LaBi2O4Cl (P4/mmm), +1% biaxial strain parallel to (001) | r²SCAN+rVV10 | conduction-band effective mass: 0.29 m₀
Lu2Cu2SrPbTe6 (Amm2) | MS-PBEl | computed band gap: 0.8 eV
CFN (Imm2), P = 2 GPa | rVV10 | computed band gap: 5.2 eV
Sr3SiO (Pnma), +2.4% biaxial strain in the (001) plane | GGA-PBEsol | conduction-band effective mass: 0.15 m₀
Fr4CaP2 (R-3m) | PET-MAD-S 1.6 (machine-learned potential) | E_form: -0.3 eV/atom
Ti4S6SeTe (P3m1) | rev-vdW-DF2 | E_form: -1.3 eV/atom
AgNi2VS4 (P-42m), +2% biaxial strain parallel to (001) | GGA-PBEsol | average in-plane stress (σ_xx + σ_yy)/2 (tensile > 0): 2.028 GPa
Ru7Ni (Pmmm) | BEEF-vdW | average DOS within approximately ±0.2 eV of the Fermi level: 1.052 states/eV per atom
Hf3Co3GeSi2 (P-6), on the lattice of Ti3Co3GeSi2 | GGA-PBEsol | computed band gap: 0.0 eV
C40 CrSi2 (P6222), -1% uniaxial strain along [0001] | GW (G0W0@PBE) | computed minimum direct energy gap: 0.663 eV [experimental value: unstrained CrSi2 (P6222): smallest direct gap 0.67 eV (optical absorption)]
C3H5N9 (P-1), -2% biaxial strain parallel to (001) | HSE06+D3 | cell length a: 4.790 Å | b-axis lattice constant: 5.762 Å | unit-cell parameter c: 12.36 Å | density: 1.694 g/cm^3 | average distance from each atom to its closest neighbor: 1.186 Å | minimum first-shell distance around N: 1.018 Å
Pd2Se3 (Cmcm) | r²SCAN+rVV10 | median optical transition energy: 2.581 eV